Calculated properties

Mg2PdSi (P63/mmc, No. 194); r²SCAN; C_abs/V of a small sphere in water (400–700 nm) 15 μm²/μm³; C_abs/V of a small sphere in water (700–1350 nm) 5.8 μm²/μm³